Computed values

We ran r2SCAN on Mg1 Zn23 Zr6 (#225) and found that its Zn–Zn nearest-neighbor distance is 2.54 Å, its Zr–Zn nearest-neighbor distance is 2.76 Å and its Mg–Zn nearest-neighbor distance is 2.82 Å. When Au1 Cu1 Zn2 (#123) is calculated with r2SCAN, the Au–Zn nearest-neighbor distance is 2.68 Å and the Cu–Zn nearest-neighbor distance is 2.68 Å.